Calculated properties

Calculations on Co5Al5Ga [Imm2] with OFR2 (remark: doubtful: it includes the strain energy of another functional's geometry) yield a formation energy of -0.51 eV per atom. With DFT-LDA, we obtain for the (11-20) surface plane of Mg3N2 (magnesium nitride) [R-3c] (8.1 Å thick) an ionization energy of 2.75 eV. With r²SCAN+D4, we obtain for Na5InO4(010) [Pmmn] (3.8 Å thick) an ionization energy of 3.62 eV. With DFT (PBEsol), we obtain for RuIr5Ga4 [P4/mmm] an elastic constant C33 of 296.8 GPa, an elastic constant C44 of 98.29 GPa, a Poisson's ratio (Hill average) of 0.341, a longitudinal speed of sound in a polycrystal of 4.893 km/s, a transverse speed of sound in a polycrystal of 2.406 km/s and an elastic Debye temperature of 335.4 K. Calculations on YScIn2N4 [P21/m] with HSE06 hybrid DFT yield a volume of 12.7 Å³ per atom. With DFT (PBEsol), we obtain for Ca2MgO3(100) [Immm] (9.7 Å thick) a calculated band gap of 2.05 eV. With MACE-MPA-0 (machine-learned potential), we obtain for ZnCdAc4O8 [Cmmm] a volume of 16.0 Å³ per atom. With MACE-MPA-0 (machine-learned potential), we obtain for Al substituting for In in wurtzite InAs [P63mc] (1 in 18) a substitution energy of -0.32 eV. Calculations on CoRhNi4Si6 [I4/mmm] with DFT (PBEsol) yield a formation energy of -0.44 eV per atom. With rVV10, we obtain for Ge substituting for Sn in Pb2SnBr6 [R-3m] (1 in 4) a lattice constant a of 4.409 Å, a lattice constant c of 55.81 Å, a mean distance from the doped site to its 6 nearest neighbours of 2.920 Å and a change in volume per atom of -0.770 %. With r2SCAN meta-GGA, we obtain for LuAu3(100) [Pmmn] (4.9 Å thick) a work function of 4.34 eV. Calculations on CoCu2(001) [P2/m] (12.3 Å thick) with DFT (PBEsol) yield a work function of 5.08 eV. With DFT-LDA, we obtain for CaMg5ZnCu [Imm2] a density of states within about 0.4 eV of the Fermi level of 0.453 states/eV per atom. Calculations on VMnAl2(110) [F-43m] (12.4 Å thick) with HSE06 hybrid DFT (remark: doubtful) yield a magnetic moment of 0.19 μB per atom. Calculations on neutral Te_Zr in a sheet of ZrTeS4 (36-atom supercell, elemental reference states) with SevenNet-l3i5 (machine-learned potential) yield a formation energy of 4.71 eV. With BEEF-vdW, we obtain for neutral V_C (site 3 of 7) in Hf4Zr4C7N [Cm] (48-atom supercell, elemental reference states) (remark: doubtful: it includes the strain energy of another functional's geometry) a formation energy of 1.81 eV.